DFT results

crystal; symmetry; case; method; result
WSe2; -; freestanding sheet; HSE06@PBE; E_vac − E_CBM 3.19 eV
WSiC2; P63mc; -; AM05; cell volume per atom 11.6 A^3/atom